Calculated properties

- WGe$_{2}$SiO$_{8}$ (P3): LAK (remark: doubtful: it includes the strain energy of another functional's geometry) energy of formation -2.04 eV per atom
- Sc$_{2}$GeSiO$_{7}$ (Cm): DFT-PBEsol mean electron mass 2.22 electron masses
- Sr$_{2}$GaTaO$_{6}$ (strontium gallium tantalate) (I4/m), uniaxial strain ε = -2% along [001]: DFT-PBEsol static permittivity 28.5 [experimental value: unstrained Sr2GaTaO6 (phase not stated): static permittivity = 27 (ceramic, microwave frequency)]
- NbBiBr (P3m1): PBE+D3(BJ) volume 24.2 Å³ per atom